| formula | space group | case | functional | maximum S²σ/τ at 300 K [×10¹⁰ W/(m K² s)] | maximum S²σ/τ at 600 K [×10¹⁰ W/(m K² s)] | maximum S²σ/τ at 900 K [×10¹⁰ W/(m K² s)] |
|---|---|---|---|---|---|---|
| As2 Ca1 Zn2 | P-3m1, trigonal | holes | HSE06 + spin-orbit coupling | 4.4 | 16 | 33 |